First-principles data

C6H16O4P2 in P-1, no. 2
functional: rVV10
E_form: -0.40 eV per atom

Mg4Sn3S7 in Imm2, no. 44, at 0.5 GPa
functional: r2SCANh
volume: 20.8 Å3/atom